First-principles data

Calculations on a shorted FeCAP made of (001)-oriented Pca21 Hf0.5Zr0.5O2 and W(110) electrodes (8 cation planes thick, ordered alloy, at +2% biaxial strain, bcc W strained to fit the film, abrupt single-domain model, polarization counted from cubic fluorite, at the interface that the polarization points away from) with r2SCAN+rVV10 (remark: not checked against measurements) yield a vertical distance between the outermost film cations and the electrode's surface plane of 2.77 Å, a buckling Δz of the first electrode plane of 0.22 Å, an areal charge density σ of the nearer electrode half from Bader analysis of 3.24 e/nm², a Bader atomic charge averaged over the film's outermost O atoms of -1.25 e and a Δz_max of the film's O beyond its outermost cations of 1.48 Å.
Calculations on a shorted capacitor of wurtzite Zn0.67Mg0.33O (0001) between Ta-ended TaN(111) electrodes (8 cation planes thick, ordered alloy with zigzag chains of the rarer cation, rock-salt TaN strained to fit the film, single domain, at the interface that the polarization points away from) with r2SCAN+rVV10 (remark: not checked against measurements; an interface reacted) yield a vertical distance between the outermost film cations and the electrode's surface plane of 2.44 Å, a buckling Δz of the first electrode plane of 0.21 Å, an areal charge density σ of the nearer electrode half from Bader analysis of 7.54 e/nm², a Bader atomic charge averaged over the film's outermost O atoms of -1.36 e and a Δz_max of the film's O beyond its outermost cations of 1.77 Å.
Calculations on a short-circuited metal-insulator-metal stack (metal: Ta(110), insulator: wurtzite GaN(0001)) (8 cation planes thick, bcc Ta strained to fit the film, single domain, at the interface that the polarization points away from) with r2SCAN+rVV10 (remark: not checked against measurements; an interface reacted) yield a vertical distance between the outermost film cations and the electrode's surface plane of 2.35 Å, a buckling Δz of the first electrode plane of 0.32 Å, an areal charge density σ of the nearer electrode half from Bader analysis of 14.82 e/nm², a Bader atomic charge averaged over the film's outermost N atoms of -1.65 e and a Δz_max of the film's N beyond its outermost cations of 2.75 Å.
Calculations on a shorted capacitor of polar (Pca21) Hf0.5Zr0.5O2 (001) between Mo(110) electrodes (8 cation planes thick, ordered alloy, bcc Mo strained to fit the film, abrupt single-domain model, polarization counted from cubic fluorite, with 1/2 H added for each outermost cation at its top interface, polarized toward the top interface, at the interface that the polarization points toward) with r2SCAN+rVV10 (remark: not checked against measurements) yield a vertical distance between the outermost film cations and the electrode's surface plane of 2.61 Å, a buckling Δz of the first electrode plane of 0.33 Å, an areal charge density σ of the nearer electrode half from Bader analysis of 1.31 e/nm², a Bader atomic charge averaged over the film's outermost H atoms of -0.51 e, a Bader atomic charge averaged over the film's outermost O atoms of -1.26 e and a Δz_max of the film's H beyond its outermost cations of 1.38 Å.
With r2SCAN+rVV10, we obtain for a NiAl(001)/BaTiO3(001)/NiAl(001) capacitor (P4mm film, Ni-terminated electrodes) under short-circuit boundary conditions (17 cation planes thick, ending in BaO, CsCl-type NiAl strained to fit the film, abrupt single-domain model, at the interface that the polarization points toward) (remark: not checked against measurements) a vertical distance between the outermost film cations and the electrode's surface plane of 2.87 Å, a buckling Δz of the first electrode plane of 0.14 Å, an areal charge density σ of the nearer electrode half from Bader analysis of -1.20 e/nm², a Bader atomic charge averaged over the film's outermost O atoms of -1.25 e and a Δz_max of the film's O beyond its outermost cations of -0.11 Å.
With r2SCAN+rVV10, we obtain for a shorted capacitor of tetragonal (P4mm) KNbO3 (001) between V(001) electrodes (17 cation planes thick, ending in NbO2, bcc V strained to fit the film, abrupt single-domain model, at the interface that the polarization points toward) (remark: not checked against measurements; the electrode is strained by up to 5.8%) a vertical distance between the outermost film cations and the electrode's surface plane of 1.93 Å, a buckling Δz of the first electrode plane of 0.00 Å, an areal charge density σ of the nearer electrode half from Bader analysis of 3.90 e/nm², a Bader atomic charge averaged over the film's outermost O atoms of -1.26 e and a Δz_max of the film's O beyond its outermost cations of -0.03 Å.
With r2SCAN+rVV10, we obtain for the short-circuited WN(0001)/Pca2_1-HfO2(001)/WN(0001) heterostructure with each electrode terminated by its N plane (8 cation planes thick, NiAs-type WN strained to fit the film, abrupt single-domain model, polarization counted from cubic fluorite, at the interface that the polarization points away from) (remark: not checked against measurements; the electrode is strained by up to 6.7%; an electrode reconstructed) a vertical distance between the outermost film cations and the electrode's surface plane of 3.79 Å, a buckling Δz of the first electrode plane of 0.28 Å, an areal charge density σ of the nearer electrode half from Bader analysis of 2.45 e/nm², a Bader atomic charge averaged over the film's outermost O atoms of -1.20 e and a Δz_max of the film's O beyond its outermost cations of 1.61 Å.
With r2SCAN+rVV10, we obtain for tetragonal (P4mm) BaTiO3(001) sandwiched between RuO2-terminated SrRuO3(001) electrodes under short-circuit conditions (17 cation planes thick, ending in BaO, cubic perovskite SrRuO3 strained to fit the film, abrupt single-domain model, with La in place of all the outermost cations at its top interface, polarized away from the top interface, at the interface that the polarization points away from) (remark: not checked against measurements) a vertical distance between the outermost film cations and the electrode's surface plane of 1.77 Å, a buckling Δz of the first electrode plane of 0.20 Å, an areal charge density σ of the nearer electrode half from Bader analysis of -3.67 e/nm², a Bader atomic charge averaged over the film's outermost O atoms of -1.21 e and a Δz_max of the film's O beyond its outermost cations of -0.09 Å.